First-principles data

At the r2SCAN+U level, CuNiO₂ in #12 shows a total magnetic moment per atom of 0.00 μB/atom.

According to r2SCAN, Ba₄Bi₃KO in #140 has a total magnetic moment per atom of 0.00 μB/atom.

According to r2SCAN+U, GeO2 in P-31m has a total magnetic moment per atom of 0.00 μB/atom.

At the rev-vdW-DF2 level, MgAgAs-type AuScSn shows a total magnetic moment per atom of 0.00 μB/atom.

According to HSEsol, MgSe₃Zn₂ in #36 has a total magnetic moment per atom of 0.00 μB/atom.

According to vdW-DF-cx, Ge₅Te₆ in #166 has a total magnetic moment per atom of 0.00 μB/atom.

According to r2SCAN+rVV10, AsMnNi₅ in #123 has a total magnetic moment per atom of 0.70 μB/atom.

At the r2SCAN level, pyrope (Al₂Mg₃O₁₂Si₃) shows a total magnetic moment per atom of 0.00 μB/atom.

At the r2SCAN level, Sc2SnSb in R-3m shows a total magnetic moment per atom of 0.00 μB/atom.

According to r2SCAN, Hg₃InLi₆ in #11 has a total magnetic moment per atom of 0.00 μB/atom.

According to r2SCAN, Ga₄In₂O₉ in #12 has a total magnetic moment per atom of 0.00 μB/atom.

According to r2SCAN, F₇SrTa in #11 has a total magnetic moment per atom of 0.00 μB/atom.

At the r2SCAN+rVV10 level, CdPb₃Se₄ in #65 shows a total magnetic moment per atom of 0.00 μB/atom.

According to r2SCAN, GaSb₃Ti₅ in #193 has a total magnetic moment per atom of 0.00 μB/atom.

According to HSE06, sulvanite-type Cu₃NbS₄ in #215 has a total magnetic moment per atom of 0.00 μB/atom.

According to r2SCAN+rVV10, uzonite (As₄S₅) has a total magnetic moment per atom of 0.00 μB/atom.

At the r2SCAN+rVV10 level, BiNiO₃ in #14 (remark: the magnetic order is undecided) shows a total magnetic moment per atom of 0.20 μB/atom.

According to r2SCAN, Sc3VC4 in Immm has a total magnetic moment per atom of 0.00 μB/atom.

According to r2SCAN, BeNaSb in #194 has a total magnetic moment per atom of 0.00 μB/atom.

At the r2SCAN level, Au₄CaSi₂ in #65 shows a total magnetic moment per atom of 0.00 μB/atom.

According to vdW-DF3-opt2, Sn₃Te₄ in #166 has a total magnetic moment per atom of 0.00 μB/atom.

According to HSE06, GeN₃Sr₃ in #148 has a total magnetic moment per atom of 0.00 μB/atom.

At the r2SCAN level, Dy₂InRh₃ in #164 (remark: 4f moments left out) shows a total magnetic moment per atom of 0.00 μB/atom.

At the r2SCAN level, HfMn₆Sn₆ in #191 shows a total magnetic moment per atom of 0.00 μB/atom.